Computed values

1. OH-terminated α-cristobalite SiO2(101), 4.9 single SiOH/nm², reaction O-Ni(iPr-amd)* + H2S → O-Ni(SH)* + HiPr-amd (co-reactant's ligand exchange; following O-H* + Ni(iPr-amd)2 → O-Ni(iPr-amd)* + HiPr-amd; the grafted Ni is bonded to one O and one OH of the surface; iPr-amd = N,N'-diisopropylacetamidinato), cell cross-section 1.63 nm² parallel to the surface: transition-state theory on r2SCAN+rVV10 (remark: this method missed its lab check on barriers; a lower path may exist; a spin crossing wasn't calculated; the products lie above the transition state; the reference surface isn't in its lowest form; the reference surface relaxed to a lower form) log10 of the rate constant of crossing the barrier in s⁻¹ (from the adsorbed state, 300 °C) 5.6, log10 of the rate constant of crossing the barrier in s⁻¹ (from the adsorbed state, 400 °C) 6.6